Within RPBE, Zn-for-Al substitution at the Σ5 (310)[001] symmetric tilt grain boundary in RuAl of CsCl type (one solute atom per 0.84 nm²) (remark: not checked against measurements) is found to have a segregation energy from a substitutional site in bulk RuAl (negative if bound) (most stable site) of -0.70 eV.